Simulation summary

According to DFT (LDA), the Mg_Sn defect in tetragonal Ag₆SnSb in P4/mmm (sublattice concentration 1/4) (remark: doubtful) has a DOS near EF (about ±0.4 eV) of 0.302 states/eV per atom. According to DFT-PBEsol, tetragonal Mg₂Ir₅B₂As in P4/mbm has a DOS near EF (about ±0.4 eV) of 0.250 states/eV per atom.